Q: What does DFT-PBEsol give for IrNi3Ge2Si2 (Pm) ((001) in-plane biaxial strain of +3%, no out-of-plane cell relaxation)?
A: The mean nearest-neighbour distance is 2.363 Å, the shortest bond length from Ge to its first coordination sphere is 2.394 Å and the longest Ge–X distance (X = first-shell neighbor) is 2.879 Å.